Calculated properties

Calculations on [PtCl₂(OH)₃(H₂O)]⁻ in aqueous solution (octahedral coordination, spin singlet) with B3LYP-D4/C-PCM with no outer waters yield a Pt–Cl bond distance of 2.378 Å, a minimum Pt–OH bond distance of 1.968 Å, a maximum Pt–OH bond distance of 2.007 Å and a distance between platinum and the coordinated water oxygen of 2.122 Å. Calculations on [PtCl(OH)<sub>4</sub>(H<sub>2</sub>O)]⁻ dissolved in water (singlet state, octahedral geometry) with B3LYP-D4/C-PCM with no outer waters yield a Pt–Cl bond distance of 2.372 Å, a minimum Pt–OH bond distance of 1.968 Å, a maximum Pt–OH bond distance of 2.021 Å and a distance between platinum and the coordinated water oxygen of 2.116 Å.